Within PBEsol + Boltzmann transport with a constant mean free path, Al$_4$NiY in Cmcm (after r2SCAN structural relaxation, unit cell with a < c < b) (remark: the same calculation in r2SCAN missed its lab check; so anisotropic that a polycrystal's value can lie far from the mean) is found to have an apparent charge-carrier density from the modulus of the mean Hall constant at 295 K of 2.40 ×10²² cm⁻³ and a Hall mobility μ$_H$ at 295 K per nanometer of mean free path of 1.55 cm2/V·s.
Within PBEsol + Boltzmann transport with a constant mean free path, SrCu in P63/mmc (r2SCAN structure) (remark: the same calculation in r2SCAN missed its lab check; without dispersion, so weakly bound layers or chains may lie too far apart) is found to have an apparent charge-carrier density from the modulus of the mean Hall constant at 295 K of 2.20 ×10²² cm⁻³ and a Hall mobility μ$_H$ at 295 K per nanometer of mean free path of 1.39 cm2/V·s.
Hf5Ir3 in P63/mcm (r2SCAN structure) was studied in r²SCAN + Boltzmann transport with a constant mean free path (remark: this method missed its lab check; so anisotropic that a polycrystal's value can lie far from the mean), where its apparent charge-carrier density from the modulus of the mean Hall constant at 295 K equals 1.10 ×10²² cm⁻³ and its Hall mobility μ$_H$ at 295 K per nanometer of mean free path equals 2.68 cm2/V·s.
Within r²SCAN+SOC + Boltzmann transport with a constant mean free path, Bi$_8$Ni$_8$SI in P4 (r2SCAN lattice parameters and atomic positions) (remark: the same calculation in r2SCAN missed its lab check; so anisotropic that a polycrystal's value can lie far from the mean) is found to have an apparent charge-carrier density from the modulus of the mean Hall constant at 295 K of 0.937 ×10²² cm⁻³ and a Hall mobility μ$_H$ at 295 K per nanometer of mean free path of 2.18 cm2/V·s.
Within PBEsol + Boltzmann transport with a constant mean free path, NiAs-type BiPt (r2SCAN lattice parameters and atomic positions) (remark: the same calculation in r2SCAN missed its lab check) is found to have an apparent charge-carrier density from the modulus of the mean Hall constant at 295 K of 4.92 ×10²² cm⁻³ and a Hall mobility μ$_H$ at 295 K per nanometer of mean free path of 1.29 cm2/V·s.
Within r²SCAN + Boltzmann transport with a constant mean free path, PtTe in R$\bar{3}$m (r2SCAN lattice parameters and atomic positions) (remark: this method missed its lab check; without dispersion, so weakly bound layers or chains may lie too far apart) is found to have an apparent charge-carrier density from the modulus of the mean Hall constant at 295 K of 3.53 ×10²² cm⁻³ and a Hall mobility μ$_H$ at 295 K per nanometer of mean free path of 1.44 cm2/V·s.
FeTi in Pm$\bar{3}$m (r2SCAN lattice parameters and atomic positions) was studied in PBEsol + Boltzmann transport with a constant mean free path (remark: the same calculation in r2SCAN missed its lab check), where its apparent charge-carrier density from the modulus of the mean Hall constant at 295 K equals 2.24 ×10²² cm⁻³ and its Hall mobility μ$_H$ at 295 K per nanometer of mean free path equals 1.37 cm2/V·s.
Chevrel phase Mo$_6$CdSe$_8$ (r2SCAN lattice parameters and atomic positions) was studied in HSE06 + Boltzmann transport with a constant mean free path (remark: the same calculation in r2SCAN missed its lab check), where its apparent charge-carrier density from the modulus of the mean Hall constant at 295 K equals 0.740 ×10²² cm⁻³ and its Hall mobility μ$_H$ at 295 K per nanometer of mean free path equals 1.45 cm2/V·s.
Within LAK + Boltzmann transport with a constant mean free path, Rh$_6$SrAs$_4$ in P$\bar{6}$m2 (r2SCAN lattice parameters and atomic positions) (remark: the same calculation in r2SCAN missed its lab check) is found to have an apparent charge-carrier density from the modulus of the mean Hall constant at 295 K of 7.59 ×10²² cm⁻³ and a Hall mobility μ$_H$ at 295 K per nanometer of mean free path of 0.436 cm2/V·s.
CdHf in P4/nmm (r2SCAN lattice parameters and atomic positions) was studied in r²SCAN + Boltzmann transport with a constant mean free path (remark: this method missed its lab check), where its apparent charge-carrier density from the modulus of the mean Hall constant at 295 K equals 1.89 ×10²² cm⁻³ and its Hall mobility μ$_H$ at 295 K per nanometer of mean free path equals 2.15 cm2/V·s.
AuTe2I in Pmma, orthorhombic (r2SCAN structure, axes b < c < a) was studied in LAK + Boltzmann transport with a constant mean free path (remark: the same calculation in r2SCAN missed its lab check; without dispersion, so weakly bound layers or chains may lie too far apart; its Fermi surface is small, so slight doping could change this greatly; so anisotropic that a polycrystal's value can lie far from the mean), where its apparent charge-carrier density from the modulus of the mean Hall constant at 295 K equals 0.0307 ×10²² cm⁻³ and its Hall mobility μ$_H$ at 295 K per nanometer of mean free path equals 6.74 cm2/V·s.
AlB2-type ScB$_2$ (r2SCAN lattice parameters and atomic positions) was studied in PBEsol + Boltzmann transport with a constant mean free path (remark: the same calculation in r2SCAN missed its lab check), where its apparent charge-carrier density from the modulus of the mean Hall constant at 295 K equals 66.5 ×10²² cm⁻³ and its Hall mobility μ$_H$ at 295 K per nanometer of mean free path equals 0.0957 cm2/V·s.
Pb$_3$AlZr$_5$ in P6$_3$/mcm (r2SCAN lattice parameters and atomic positions) was studied in PBEsol + Boltzmann transport with a constant mean free path (remark: the same calculation in r2SCAN missed its lab check; the mean Hall coefficient's sign depends on the scattering that is assumed; so anisotropic that a polycrystal's value can lie far from the mean), where its apparent charge-carrier density from the modulus of the mean Hall constant at 295 K equals 2.65 ×10²² cm⁻³ and its Hall mobility μ$_H$ at 295 K per nanometer of mean free path equals 1.03 cm2/V·s.
Within HSE06 + Boltzmann transport with a constant mean free path, Pd2As in P-62m (r2SCAN structure) (remark: the same calculation in r2SCAN missed its lab check) is found to have an apparent charge-carrier density from the modulus of the mean Hall constant at 295 K of 32.0 ×10²² cm⁻³ and a Hall mobility μ$_H$ at 295 K per nanometer of mean free path of 0.131 cm2/V·s.
Pd$_2$LuSi$_2$ in I4/mmm (r2SCAN lattice parameters and atomic positions) was studied in HSE06 + Boltzmann transport with a constant mean free path (remark: the same calculation in r2SCAN missed its lab check), where its apparent charge-carrier density from the modulus of the mean Hall constant at 295 K equals 10.6 ×10²² cm⁻³ and its Hall mobility μ$_H$ at 295 K per nanometer of mean free path equals 0.528 cm2/V·s.
Ru$_3$LaB$_2$ in P6/mmm (r2SCAN lattice parameters and atomic positions) was studied in PBEsol + Boltzmann transport with a constant mean free path (remark: the same calculation in r2SCAN missed its lab check), where its apparent charge-carrier density from the modulus of the mean Hall constant at 295 K equals 6.92 ×10²² cm⁻³ and its Hall mobility μ$_H$ at 295 K per nanometer of mean free path equals 0.845 cm2/V·s.
Within PBEsol + Boltzmann transport with a constant mean free path, ThMn12-type Be$_{12}$Ti (r2SCAN lattice parameters and atomic positions) (remark: the same calculation in r2SCAN missed its lab check; so anisotropic that a polycrystal's value can lie far from the mean) is found to have an apparent charge-carrier density from the modulus of the mean Hall constant at 295 K of 2.19 ×10²² cm⁻³ and a Hall mobility μ$_H$ at 295 K per nanometer of mean free path of 2.33 cm2/V·s.
Within LAK + Boltzmann transport with a constant mean free path, TlMgLi$_2$ in Fm$\bar{3}$m (r2SCAN lattice parameters and atomic positions) (remark: the same calculation in r2SCAN missed its lab check) is found to have an apparent charge-carrier density from the modulus of the mean Hall constant at 295 K of 7.62 ×10²² cm⁻³ and a Hall mobility μ$_H$ at 295 K per nanometer of mean free path of 0.718 cm2/V·s.
pyrite-type NiAs2 in Pa-3 (r2SCAN structure) was studied in r²SCAN + Boltzmann transport with a constant mean free path (remark: this method missed its lab check), where its apparent charge-carrier density from the modulus of the mean Hall constant at 295 K equals 0.378 ×10²² cm⁻³ and its Hall mobility μ$_H$ at 295 K per nanometer of mean free path equals 4.57 cm2/V·s.
Within PBEsol + Boltzmann transport with a constant mean free path, Al$_8$Cu$_4$Ca in I4/mmm (r2SCAN lattice parameters and atomic positions) (remark: the same calculation in r2SCAN missed its lab check) is found to have an apparent charge-carrier density from the modulus of the mean Hall constant at 295 K of 1.91 ×10²² cm⁻³ and a Hall mobility μ$_H$ at 295 K per nanometer of mean free path of 1.81 cm2/V·s.
CsCl-type AlOs (r2SCAN lattice parameters and atomic positions) was studied in r²SCAN+SOC + Boltzmann transport with a constant mean free path (remark: the same calculation in r2SCAN missed its lab check), where its apparent charge-carrier density from the modulus of the mean Hall constant at 295 K equals 4.54 ×10²² cm⁻³ and its Hall mobility μ$_H$ at 295 K per nanometer of mean free path equals 2.25 cm2/V·s.
Al$_2$CaGe$_2$ in P$\bar{3}$m1 (r2SCAN lattice parameters and atomic positions) was studied in r²SCAN+SOC + Boltzmann transport with a constant mean free path (remark: the same calculation in r2SCAN missed its lab check; its Fermi surface is small, so slight doping could change this greatly; the mean Hall coefficient's sign depends on the scattering that is assumed; so anisotropic that a polycrystal's value can lie far from the mean), where its apparent charge-carrier density from the modulus of the mean Hall constant at 295 K equals 0.112 ×10²² cm⁻³ and its Hall mobility μ$_H$ at 295 K per nanometer of mean free path equals 2.69 cm2/V·s.
CrB-type VB (r²SCAN geometry, c < a < b setting) was studied in r²SCAN + Boltzmann transport with a constant mean free path (remark: this method missed its lab check), where its apparent charge-carrier density from the modulus of the mean Hall constant at 295 K equals 1.04 ×10²² cm⁻³ and its Hall mobility μ$_H$ at 295 K per nanometer of mean free path equals 4.48 cm2/V·s.
Within r²SCAN + Boltzmann transport with a constant mean free path, ScSn2 in I41/amd (r2SCAN structure) (remark: this method missed its lab check; so anisotropic that a polycrystal's value can lie far from the mean) is found to have an apparent charge-carrier density from the modulus of the mean Hall constant at 295 K of 3.72 ×10²² cm⁻³ and a Hall mobility μ$_H$ at 295 K per nanometer of mean free path of 1.00 cm2/V·s.
Fe3C-type Pt$_3$Si (r²SCAN geometry, c < a < b setting) was studied in LAK + Boltzmann transport with a constant mean free path (remark: the same calculation in r2SCAN missed its lab check), where its apparent charge-carrier density from the modulus of the mean Hall constant at 295 K equals 1.55 ×10²² cm⁻³ and its Hall mobility μ$_H$ at 295 K per nanometer of mean free path equals 1.42 cm2/V·s.
ZrP$_2$ in Pnma (r2SCAN-relaxed structure, b < a < c) was studied in PBEsol + Boltzmann transport with a constant mean free path (remark: the same calculation in r2SCAN missed its lab check; the mean Hall coefficient's sign depends on the scattering that is assumed; so anisotropic that a polycrystal's value can lie far from the mean), where its apparent charge-carrier density from the modulus of the mean Hall constant at 295 K equals 0.739 ×10²² cm⁻³ and its Hall mobility μ$_H$ at 295 K per nanometer of mean free path equals 1.54 cm2/V·s.
SrPtGe3 in I4mm (r2SCAN structure) was studied in r²SCAN + Boltzmann transport with a constant mean free path (remark: this method missed its lab check; the bands' parts of the mean Hall coefficient nearly cancel, so unequal scattering could change even its sign), where its apparent charge-carrier density from the modulus of the mean Hall constant at 295 K equals 3.59 ×10²² cm⁻³ and its Hall mobility μ$_H$ at 295 K per nanometer of mean free path equals 0.989 cm2/V·s.
Be$_{12}$Pd in I4/mmm (r2SCAN lattice parameters and atomic positions) was studied in PBEsol + Boltzmann transport with a constant mean free path (remark: the same calculation in r2SCAN missed its lab check), where its apparent charge-carrier density from the modulus of the mean Hall constant at 295 K equals 1.92 ×10²² cm⁻³ and its Hall mobility μ$_H$ at 295 K per nanometer of mean free path equals 1.57 cm2/V·s.
Os$_8$Y$_3$B$_6$ in Fmmm (r²SCAN geometry, a < b < c setting) was studied in r²SCAN + Boltzmann transport with a constant mean free path (remark: this method missed its lab check), where its apparent charge-carrier density from the modulus of the mean Hall constant at 295 K equals 2.61 ×10²² cm⁻³ and its Hall mobility μ$_H$ at 295 K per nanometer of mean free path equals 1.52 cm2/V·s.
Within LAK + Boltzmann transport with a constant mean free path, D023 InPd$_3$ (r2SCAN lattice parameters and atomic positions) (remark: the same calculation in r2SCAN missed its lab check) is found to have an apparent charge-carrier density from the modulus of the mean Hall constant at 295 K of 0.746 ×10²² cm⁻³ and a Hall mobility μ$_H$ at 295 K per nanometer of mean free path of 3.02 cm2/V·s.
Within LAK + Boltzmann transport with a constant mean free path, Be$_2$Hf in P6/mmm (r2SCAN lattice parameters and atomic positions) (remark: the same calculation in r2SCAN missed its lab check; the lattice has imaginary phonons at 295 K in one or more functionals) is found to have an apparent charge-carrier density from the modulus of the mean Hall constant at 295 K of 3.79 ×10²² cm⁻³ and a Hall mobility μ$_H$ at 295 K per nanometer of mean free path of 1.85 cm2/V·s.
beta1-NiZn in P4/mmm (r2SCAN structure) was studied in LAK + Boltzmann transport with a constant mean free path (remark: the same calculation in r2SCAN missed its lab check; so anisotropic that a polycrystal's value can lie far from the mean), where its apparent charge-carrier density from the modulus of the mean Hall constant at 295 K equals 27.9 ×10²² cm⁻³ and its Hall mobility μ$_H$ at 295 K per nanometer of mean free path equals 0.225 cm2/V·s.